Calculated properties

Calculations on RP Ca2ZrO4 ((001) film at 0% biaxial strain, space group Pbca, the ideal Ruddlesden-Popper cell's axes a ≤ b) with PBEsol on r²SCAN+rVV10 geometries (remark: not checked against measurements) yield a mean Born effective charge of O along a of -2.58 e, a mean Born effective charge of O along b of -2.58 e and a mean Born effective charge of O along c of -2.47 e.

With PBEsol on r²SCAN+rVV10 geometries, we obtain for rutile TiO2 with 2 Y for Ti and 1 O vacancy in 8 formula units (lowest arrangement found, (110) film at -2% biaxial strain, space group P1, the ideal rutile cell's axes a ≤ b) (remark: not checked against measurements; for one orientation of the dopants) a mean Born effective charge of O along a of -2.56 e, a mean Born effective charge of O along b of -2.56 e and a mean Born effective charge of O along c of -2.96 e.